DFT results

AlGa2Zr in No. 119, (100) facet, d_slab = 5.8 Å by hybrid DFT (HSE06) -> calculated band gap 0.00 eV
Zr3O in P6322, Zn substituting for Zr, 1 in 18 by DFT-PBEsol -> density of states within about 0.4 eV of the Fermi level 0.694 states/eV per atom
L10 IrNb, substitutional Sb impurity at the Nb site, sublattice concentration 1/16 by LDA (VWN) -> density of states within about 0.4 eV of the Fermi level 0.785 states/eV per atom
Co2BaB2 in No. 139, (101) facet, d_slab = 13.7 Å by DFT-PBEsol -> work function 3.95 eV
lithium superoxide in No. 61, (001) facet, d_slab = 7.4 Å by SCAN -> electron affinity 4.68 eV
Fe3PtPdNi11 in Pmm2, Ru substituting for Fe (site 1 of 3), 1 in 6 by r2SCAN+rVV10 -> density of states within about 0.4 eV of the Fermi level 0.819 states/eV per atom, spin polarisation near the Fermi level -62.98 %, net spin moment of the cell 35.76 μB, largest spin moment on one atom 3.295 μB
Y2Se2Te in No. 71 by PET-OMAD-S (machine-learned potential) -> volume 30.7 Å³/atom
Sr6Ga5N in R-3c, neutral Ga vacancy (3-fold site), 24-atom cell by HISS -> density of states within about 0.4 eV of the Fermi level 0.384 states/eV per atom